Computed values

shorted SrRuO<sub>3</sub>(001)/PbTiO<sub>3</sub>(001)/SrRuO<sub>3</sub>(001) MFM stack (tetragonal P4mm ferroelectric, SrO electrode termination), film of 17 cation layers ending in TiO<sub>2</sub>, SrRuO<sub>3</sub> (cubic perovskite) electrodes matched to the film's in-plane lattice, ideal abrupt monodomain model, Nb substituted for every terminal cation at the top interface, polarized toward the bottom interface / PBEsol on r2SCAN+rVV10 geometries (remark: not checked against measurements; sensitive to the k-mesh; carriers spilled into the film in r2SCAN+rVV10, so barriers and fields reflect a pinned band edge, not the interface; electrons in the film probably pin an interface's barrier; sensitive to spin in the reference capacitor; a band edge is near the Fermi level in r2SCAN+rVV10, so carriers may spill into the film in the reference capacitor) / n-type Schottky barrier shift at the top interface with respect to the stoichiometric case -0.93 eV
short-circuited W(110)/ZrO<sub>2</sub>(001)/W(110) capacitor with a polar Pca2_1 film, 8 cation planes thick, bcc W strained to fit the film, abrupt single-domain model, polarization counted from cubic fluorite, with 1/2 O removed and 1/2 N added for each outermost cation at its top interface, polarized away from the top interface / TASK on r2SCAN+rVV10 geometries (remark: not checked against measurements) / n-type Schottky barrier shift at the top interface with respect to the stoichiometric case -0.12 eV
short-circuited Ru(0001)/HfO<sub>2</sub>(111)/Ru(0001) capacitor with a polar Pca2_1 film, 6 cation planes thick, hcp Ru strained to fit the film, abrupt single-domain model, polarization counted from cubic fluorite, with 1/2 N added for each outermost cation at its top interface, polarized away from the top interface / RPBE on r2SCAN+rVV10 geometries (remark: not checked against measurements) / n-type Schottky barrier shift at the top interface with respect to the stoichiometric case 0.35 eV
short-circuited Pt(111)/Hf<sub>0.5</sub>Zr<sub>0.5</sub>O<sub>2</sub>(111)/Pt(111) capacitor with the film in the ferroelectric Pca2_1 phase, 6 cation planes thick, ordered alloy, fcc Pt strained to fit the film, abrupt single-domain model, polarization counted from cubic fluorite, with 1 O added for each outermost cation at its top interface, polarized away from the top interface / PBEsol on r2SCAN+rVV10 geometries (remark: not checked against measurements; an electrode reconstructed; an electrode reconstructed in the reference capacitor) / n-type Schottky barrier shift at the top interface with respect to the stoichiometric case 0.58 eV
short-circuited W(110)/Hf<sub>0.5</sub>Zr<sub>0.5</sub>O<sub>2</sub>(001)/W(110) capacitor with a polar Pca2_1 film, film: ordered alloy of 8 cation planes, electrodes: bcc W strained to the film, interfaces: abrupt, single domain, P reference: cubic fluorite, added O at top interface: 1/2 per outermost cation, P direction: toward top interface / TASK on r2SCAN+rVV10 geometries (remark: not checked against measurements) / n-type Schottky barrier shift at the top interface with respect to the stoichiometric case -0.61 eV
short-circuited Ir(111)/Hf<sub>0.5</sub>Zr<sub>0.5</sub>O<sub>2</sub>(111)/Ir(111) capacitor with the film in the ferroelectric Pca2_1 phase, 6 cation planes thick, ordered alloy, fcc Ir strained to fit the film, abrupt single-domain model, polarization counted from cubic fluorite, with 1 O removed for each outermost cation at its top interface, polarized toward the top interface / PBEsol on r2SCAN+rVV10 geometries (remark: not checked against measurements) / n-type Schottky barrier shift at the top interface with respect to the stoichiometric case -0.82 eV
zero-bias junction of FE Hf<sub>0.5</sub>Zr<sub>0.5</sub>O<sub>2</sub>(001) (Pca2_1) with Ta-terminated TaN(111) on both sides, ordered alloy slab spanning 8 cation planes, NaCl-structure TaN constrained to the film's in-plane lattice, one domain, abrupt interfaces, 1/2 extra fluorine per outermost cation at the top interface, P referenced to cubic fluorite and pointing away from that interface / PBEsol on r2SCAN+rVV10 geometries (remark: not checked against measurements; an electrode reconstructed; an electrode reconstructed in the reference capacitor) / n-type Schottky barrier shift at the top interface with respect to the stoichiometric case 0.29 eV